First-principles data

LDA predicts that polar orthorhombic (Pca21) Hf0.5Zr0.5O2 ((001) film at -3% biaxial strain, one quasi-random Hf16Zr16O64 cell, single domain, axis 1 the long one and 3 along the polarization as counted from fluorite) (remark: not checked against measurements) has an elastic constant C11 of 503 GPa, an elastic constant C22 of 410 GPa, an elastic constant C33 of 442 GPa, an elastic constant C23 of 170 GPa, an elastic constant C13 of 168 GPa and an elastic constant C12 of 240 GPa. PBEsol predicts that polar orthorhombic HfO$_2$ (space group 29) with cation-site Ca at 3.12% and compensating O vacancies on 1.56% of the O sublattice (single-domain (001) epitaxial film at 0% in-plane biaxial strain, single Hf$_{31}$CaO$_{63}$ SQS, 1 ∥ long axis, 3 ∥ polarization defined relative to the fluorite phase) (remark: not checked against measurements) has an elastic constant C11 of 376 GPa, an elastic constant C22 of 382 GPa, an elastic constant C33 of 380 GPa, an elastic constant C23 of 128 GPa, an elastic constant C13 of 118 GPa and an elastic constant C12 of 149 GPa. HSE06 gives Ca and Si co-doped wurtzite GaN (25% and 25% of cation sites, respectively) (stress-free, Ga$_{24}$Ca$_{12}$Si$_{12}$N$_{48}$ SQS supercell, one configuration, monodomain) (remark: not checked against measurements) an elastic constant C11 of 248 GPa, an elastic constant C12 of 117 GPa, an elastic constant C13 of 102 GPa, an elastic constant C33 of 259 GPa and an elastic constant C44 of 78 GPa. LDA gives In and Y co-doped wurtzite AlN (4.17% and 4.17% of cation sites, respectively) (stress-free, Al$_{44}$In$_2$Y$_2$N$_{48}$ SQS supercell, one configuration, monodomain) (remark: not checked against measurements) an elastic constant C11 of 361 GPa, an elastic constant C12 of 143 GPa, an elastic constant C13 of 117 GPa, an elastic constant C33 of 338 GPa and an elastic constant C44 of 105 GPa. r2SCAN+rVV10 gives polar orthorhombic Hf$_{0.5}$Zr$_{0.5}$O$_2$ (space group 29) with cation-site Ni at 9.38% and compensating O vacancies on 4.69% of the O sublattice (stress-free, one Zr$_{15}$Hf$_{14}$Ni$_3$O$_{61}$ SQS, monodomain, 1 = long axis, 3 = polarization direction with fluorite as the nonpolar reference) (remark: not checked against measurements) an elastic constant C11 of 336 GPa, an elastic constant C22 of 357 GPa, an elastic constant C33 of 355 GPa, an elastic constant C23 of 123 GPa, an elastic constant C13 of 111 GPa and an elastic constant C12 of 140 GPa. PBEsol predicts that polar orthorhombic Hf$_{0.5}$Zr$_{0.5}$O$_2$ (space group 29) with cation-site Mg at 6.25% and compensating O vacancies on 3.12% of the O sublattice (single-domain (111) epitaxial film at 0% in-plane biaxial strain, single Hf$_{15}$Zr$_{15}$Mg$_2$O$_{62}$ SQS, 1 ∥ long axis, 3 ∥ polarization defined relative to the fluorite phase) (remark: not checked against measurements) has an elastic constant C11 of 338 GPa, an elastic constant C22 of 367 GPa, an elastic constant C33 of 375 GPa, an elastic constant C23 of 127 GPa, an elastic constant C13 of 108 GPa and an elastic constant C12 of 136 GPa. r2SCAN gives wurtzite AlN doped with 27.1% Sc on the cation sites (stress-free, Al$_{35}$Sc$_{13}$N$_{48}$ SQS supercell, one configuration, monodomain) an elastic constant C11 of 326 GPa, an elastic constant C12 of 145 GPa, an elastic constant C13 of 128 GPa, an elastic constant C33 of 244 GPa and an elastic constant C44 of 104 GPa. r2SCAN+rVV10 gives Mg and Zr co-doped wurtzite Al$_{0.75}$Sc$_{0.25}$N (4.17% and 4.17% of cation sites, respectively) (stress-free, Al$_{32}$Sc$_{12}$Zr$_2$Mg$_2$N$_{48}$ SQS supercell, one configuration, monodomain) (remark: not checked against measurements) an elastic constant C11 of 312 GPa, an elastic constant C12 of 147 GPa, an elastic constant C13 of 131 GPa, an elastic constant C33 of 224 GPa and an elastic constant C44 of 100 GPa. PBEsol gives polar orthorhombic ZrO$_2$ (space group 29) with cation-site Pb at 6.25% and compensating O vacancies on 3.12% of the O sublattice (stress-free, one Zr$_{30}$Pb$_2$O$_{62}$ SQS, monodomain, 1 = long axis, 3 = polarization direction with fluorite as the nonpolar reference) (remark: not checked against measurements) an elastic constant C11 of 323 GPa, an elastic constant C22 of 317 GPa, an elastic constant C33 of 314 GPa, an elastic constant C23 of 106 GPa, an elastic constant C13 of 95 GPa and an elastic constant C12 of 120 GPa. LDA gives wurtzite GaN doped with 33.3% Lu on the cation sites ((0001)-oriented film at -2% biaxial strain, single Ga$_{32}$Lu$_{16}$N$_{48}$ special quasirandom structure, monodomain) (remark: not checked against measurements) an elastic constant C11 of 276 GPa, an elastic constant C12 of 150 GPa, an elastic constant C13 of 132 GPa, an elastic constant C33 of 267 GPa and an elastic constant C44 of 57 GPa. r2SCAN+rVV10 gives wurtzite GaN with Dy on 33.3% of the cation sites (stress-free, one quasi-random Ga32Dy16N48 cell, single domain) (remark: not checked against measurements) an elastic constant C11 of 235 GPa, an elastic constant C12 of 128 GPa, an elastic constant C13 of 119 GPa, an elastic constant C33 of 222 GPa and an elastic constant C44 of 61 GPa. r2SCAN+rVV10 gives wurtzite AlN doped with 8.33% Ga on the cation sites (stress-free, Al$_{44}$Ga$_4$N$_{48}$ SQS supercell, one configuration, monodomain) (remark: not checked against measurements) an elastic constant C11 of 404 GPa, an elastic constant C12 of 140 GPa, an elastic constant C13 of 106 GPa, an elastic constant C33 of 390 GPa and an elastic constant C44 of 120 GPa. r2SCAN+rVV10 predicts that polar orthorhombic Hf$_{0.5}$Zr$_{0.5}$O$_2$ (space group 29) with cation-site Sc at 6.25% and compensating O vacancies on 1.56% of the O sublattice (single-domain (111) epitaxial film at -3% in-plane biaxial strain, single Hf$_{15}$Zr$_{15}$Sc$_2$O$_{63}$ SQS, 1 ∥ long axis, 3 ∥ polarization defined relative to the fluorite phase) (remark: not checked against measurements) has an elastic constant C11 of 434 GPa, an elastic constant C22 of 414 GPa, an elastic constant C33 of 399 GPa, an elastic constant C23 of 144 GPa, an elastic constant C13 of 152 GPa and an elastic constant C12 of 196 GPa. r2SCAN+rVV10 predicts that polar orthorhombic Hf$_{0.5}$Zr$_{0.5}$O$_2$ (space group 29) with cation-site Zn at 3.12% and compensating O vacancies on 1.56% of the O sublattice (single-domain (111) epitaxial film at 0% in-plane biaxial strain, single Zr$_{16}$Hf$_{15}$ZnO$_{63}$ SQS, 1 ∥ long axis, 3 ∥ polarization defined relative to the fluorite phase) (remark: not checked against measurements) has an elastic constant C11 of 364 GPa, an elastic constant C22 of 385 GPa, an elastic constant C33 of 384 GPa, an elastic constant C23 of 127 GPa, an elastic constant C13 of 110 GPa and an elastic constant C12 of 139 GPa. HSE06 gives polar orthorhombic (Pca21) HfO2 with Ba on 3.12% of the cation sites and Nb on 6.25% of the cation sites (stress-free, one quasi-random Hf29Nb2BaO64 cell, single domain, axis 1 the long one and 3 along the polarization as counted from fluorite) (remark: not checked against measurements) an elastic constant C11 of 328 GPa, an elastic constant C22 of 393 GPa, an elastic constant C33 of 379 GPa, an elastic constant C23 of 128 GPa, an elastic constant C13 of 91 GPa and an elastic constant C12 of 128 GPa. HSE06 gives polar o-ZrO$_2$ co-doped on the cation sublattice with Al (6.25%) and Ta (6.25%) (stress-free, one Zr$_{28}$Al$_2$Ta$_2$O$_{64}$ SQS, monodomain, 1 = long axis, 3 = polarization direction with fluorite as the nonpolar reference) (remark: not checked against measurements) an elastic constant C11 of 265 GPa, an elastic constant C22 of 386 GPa, an elastic constant C33 of 388 GPa, an elastic constant C23 of 126 GPa, an elastic constant C13 of 67 GPa and an elastic constant C12 of 100 GPa.